{"compound": "SbNSe", "space_group": "P21/c", "system": "+2% biaxial strain in the (001) plane", "method": "HSE06+D3(BJ)", "calculated smallest direct gap [eV]": 1.827}
{"compound": "VWTi2C4", "space_group": "R-3m", "method": "PBEsol+DMFT", "calculated band gap [eV]": 0.00}
{"compound": "Fe7Co2", "space_group": "P-3m1", "system": "(0001) in-plane biaxial strain of +1.5%", "method": "PBEsol", "remark": "doubtful", "energy relative to the unstrained cell [meV/atom]": 6.320}
{"compound": "TbCuC2", "space_group": "Amm2", "method": "SevenNet-0 (machine-learned potential)", "formation energy [eV per atom]": -0.12}